Simulation summary

| Formula | Symmetry | System | Functional | Remark | Result |
|---|---|---|---|---|---|
| HfCu₂ | I4/mmm | - | AM05 | - | electronic density of states near the Fermi level (within about 0.4 eV) 0.433 states/eV per atom |
| L12 TiPt3 | Pm-3m | Ag substituting for Ti, 1 in 8 | r²SCAN+rVV10 | doubtful | electronic density of states near the Fermi level (within about 0.4 eV) 0.424 states/eV per atom |
| Y2Ni3ZnGa4 | P-4m2 | neutral Ni-on-Y antisite, 30-atom cell | r²SCAN+rVV10 | - | electronic density of states near the Fermi level (within about 0.4 eV) 0.599 states/eV per atom |
| Ru₅Rh₂Al₇ | P2/m | - | r²SCAN+rVV10 | - | electronic density of states near the Fermi level (within about 0.4 eV) 0.561 states/eV per atom |
| Nb₅Ag | P2/m | - | r2SCAN meta-GGA | - | electronic density of states near the Fermi level (within about 0.4 eV) 0.937 states/eV per atom |
| HfTa₃V₄C₈ | Pm | substitutional tungsten impurity at the vanadium site (W_V) (site 2 of 4), substitution level 1/8 | OFR2 | - | electronic density of states near the Fermi level (within about 0.4 eV) 0.420 states/eV per atom |
| Cu3AsS4 | P-43m | V substituting for As, 1 in 4 | HSE12s | doubtful: the average over energy may be far from the value at the Fermi level itself, and can even change the other way | electronic density of states near the Fermi level (within about 0.4 eV) 0.010 states/eV per atom |
| Pd₃Sn₂S₂ | I2₁3 | - | HSE06 hybrid DFT | - | electronic density of states near the Fermi level (within about 0.4 eV) 0.274 states/eV per atom |
| Pt3Al | I4/mcm | - | rMS-RPBEl | doubtful | electronic density of states near the Fermi level (within about 0.4 eV) 0.546 states/eV per atom |
| Au12Ag3Cu | P4/mmm | neutral Cu-on-Ag antisite (site 1 of 2), 32-atom cell | r2SCAN meta-GGA | - | electronic density of states near the Fermi level (within about 0.4 eV) 0.280 states/eV per atom |
| LaAl₂C₂ | P-3m1 | neutral carbon self-interstitial (Cᵢ), 30-atom supercell | DFT-LDA | - | electronic density of states near the Fermi level (within about 0.4 eV) 0.212 states/eV per atom |
| HfTaNb2C4 | R3m | O substituting for C (next to 3 Hf and 3 Nb), 1 in 16 | HSE06 hybrid DFT | - | electronic density of states near the Fermi level (within about 0.4 eV) 0.221 states/eV per atom |
| ScZrRh₂ | Fm-3m | substitutional niobium impurity at the zirconium site (Nb_Zr), substitution level 1/8 | r²SCAN+D3(BJ)-ATM+SOC | - | electronic density of states near the Fermi level (within about 0.4 eV) 0.765 states/eV per atom |
| TaSi7C8 | Cm | - | HSEsol | - | electronic density of states near the Fermi level (within about 0.4 eV) 0.107 states/eV per atom |
| Mg9In4 | I4/m | Au substituting for Mg (site 3 of 3), 1 in 27 | optB88-vdW | - | electronic density of states near the Fermi level (within about 0.4 eV) 0.380 states/eV per atom |
| Mg₄Pd₃In | P4/mmm | substitutional thallium impurity at the indium site (Tl_In), dopant: Tl, 12.5% | GGA-PBEsol | - | electronic density of states near the Fermi level (within about 0.4 eV) 0.343 states/eV per atom |
| MgPt5P | P4/mmm | - | DFT-LDA | - | electronic density of states near the Fermi level (within about 0.4 eV) 0.418 states/eV per atom |
| TaRh₆Pt₅ | Cmmm | neutral rhodium vacancy (V_Rh) (next to 7 Pt, 4 Rh and 1 Ta), 36-atom supercell | OFR2 | - | electronic density of states near the Fermi level (within about 0.4 eV) 1.162 states/eV per atom |
| AgFeRh₄Al₂ | P4/mmm | - | r2SCAN meta-GGA | - | electronic density of states near the Fermi level (within about 0.4 eV) 0.443 states/eV per atom; degree of spin polarisation around EF -18.02 %; maximum local spin moment 3.388 μ_B |
| Y3Pd2Al7 | R-3m | In substituting for Pd, 1 in 8 | BLYP | - | electronic density of states near the Fermi level (within about 0.4 eV) 0.466 states/eV per atom |
| Ti₃GaC | C2/m | substitutional magnesium impurity at the titanium site (Mg_Ti) (next to 1 C), substitution level 1/18 | MS1 | - | electronic density of states near the Fermi level (within about 0.4 eV) 0.667 states/eV per atom |
| W2Mo4AlGa | Pmmm | - | GGA-PBEsol | - | electronic density of states near the Fermi level (within about 0.4 eV) 0.416 states/eV per atom; Voigt–Reuss–Hill shear modulus 135.3 GPa; E_VRH 344.6 GPa; frequency of the highest optical mode at Γ in the computed cell 355.9 cm^-1; E_mix (ref. WMo₂Al and WMo₂Ga, both P42/mmc) -0.715 meV atom⁻¹; isotropic Poisson ratio (VRH) 0.274 |
| InBi₄Te₇ | P-3m1 | substitutional tungsten impurity at the bismuth site (W_Bi) (site 1 of 2), dopant: W, 8.33% | rev-vdW-DF2 | - | electronic density of states near the Fermi level (within about 0.4 eV) 0.203 states/eV per atom |
| HfTi₅N₅ | C2/m | - | GGA-PBEsol | - | electronic density of states near the Fermi level (within about 0.4 eV) 0.469 states/eV per atom |
| Cr₂B | I4/mcm | - | TPSS | - | electronic density of states near the Fermi level (within about 0.4 eV) 0.818 states/eV per atom |
| Rh₄Ni | I4/m | - | GGA-PBEsol | - | electronic density of states near the Fermi level (within about 0.4 eV) 1.494 states/eV per atom |
| MnGa₄ | R-3m | substitutional copper impurity at the manganese site (Cu_Mn), substitution level 1/6 | DFT-LDA | - | electronic density of states near the Fermi level (within about 0.4 eV) 0.486 states/eV per atom; degree of spin polarisation around EF 9.67 %; total spin magnetic moment of the cell 2.217 μ_B; maximum local spin moment 0.929 μ_B |
| filled skutterudite LaRu₄As₁₂ | Im-3 | substitutional lead impurity at the arsenic site (Pb_As), substitution level 1/24 | MS-PBEl | - | electronic density of states near the Fermi level (within about 0.4 eV) 0.362 states/eV per atom |
| NiSi2 | Fm-3m | Ir substituting for Si, 1 in 16 | OFR2 | - | electronic density of states near the Fermi level (within about 0.4 eV) 0.321 states/eV per atom |
| Y2IrRh | P4/mmm | Fe substituting for Rh, 1 in 8 | r2SCAN meta-GGA | - | electronic density of states near the Fermi level (within about 0.4 eV) 0.441 states/eV per atom; degree of spin polarisation around EF -4.39 %; total spin magnetic moment of the cell 3.221 μ_B; maximum local spin moment 3.120 μ_B |
| Zn₇Ga₃ | P-1 | neutral zinc vacancy (V_Zn) (site 2 of 4), 30-atom supercell | HISS | doubtful | electronic density of states near the Fermi level (within about 0.4 eV) 0.202 states/eV per atom |
| GaAl2N2As | P1 | neutral Al-on-As antisite (site 2 of 2), 24-atom cell | HSE06 hybrid DFT | - | electronic density of states near the Fermi level (within about 0.4 eV) 0.061 states/eV per atom |